Calculated properties

[r²SCAN] tetragonal SrPdAgAsSb [P4/nmm, no. 129], with the lattice vectors of SrPdCuAsSb: near-Fermi-level density of states (DOS, window half-width ≈ 0.2 eV) = 0.342 states/eV per atom
[PET-OMat-S (machine-learned potential)] CsMg4SbAs2 [P4/mmm], +2% biaxial strain in the (100) plane, other dimensions held: E(ε) − E(0) = 3.917 meV atom⁻¹, mean biaxial stress (tension positive) = 1.027 GPa
[GFN1-xTB (tight binding)] Ti4AlN3 [P63/mmc], +3% biaxial strain in the (10-10) plane, other dimensions held: E(ε) − E(0) = 21.97 meV atom⁻¹, mean biaxial stress (tension positive) = 10.51 GPa
[r²SCAN] PbAuBiSe3 [P21/m]: near-Fermi-level density of states (DOS, window half-width ≈ 0.4 eV) = 0.224 states/eV per atom
[r²SCAN] NbPt3 [Pmmn], +1% biaxial strain in the (001) plane: near-Fermi-level density of states (DOS, window half-width ≈ 0.2 eV) = 0.559 states/eV per atom, E(ε) − E(0) = 4.167 meV atom⁻¹, mean biaxial stress (tension positive) = 4.255 GPa
[GGA-PBEsol] rhombohedral InGaAl3Sb5 [R3m, no. 160], -3% biaxial strain parallel to (0001): calculated minimum direct energy gap = 0.294 eV
[r2SCAN+D3(BJ)] MgCdPt3Si [R3m]: volume = 16 Å^3/atom
[GW (G0W0@r2SCAN)] monoclinic C6H3Cl3 [C2/c, no. 15], -0.8% biaxial strain parallel to (001): calculated minimum direct energy gap = 6.383 eV